| Compound | System | Method | Remark | E_TS − E_IS, with the adsorbed reactant as initial state [eV] |
|---|---|---|---|---|
| reaction Si3H8* → SiH3SiHSiH3* + H* on Si-terminated CoSi2(111) precovered with 6.3 CH2CHCH2 per nm² | simulation cell of 1.12 nm² in the surface plane | RPBE//rev-vdW-DF2 | the surface itself rearranges; the search may have missed a lower arrangement of the layer; the barrier may be too low, as DFT didn't follow the whole path; the reactant is unbound in this method, so this means little | 2.84 |
| surface reaction CH2CHC_ads → CHCHC_ads + H_ads on single-crystal Co(0001) | - | RPBE//rev-vdW-DF2 | - | 0.56 |